PBEsol on HSE06 geometries predicts that In on Hf's site next to N on O's site in monoclinic HfO2 in P21/c (charge +1, spin 1/2, on the O site with 3 Hf at a mean 2.08 Å, about C1 symmetry, nucleus: Hf with 7 O at 2.03 to 2.24 Å, 3.08 Å from the atom with the most spin) has a net spin within the atom's Voronoi cell of 0.012 electrons.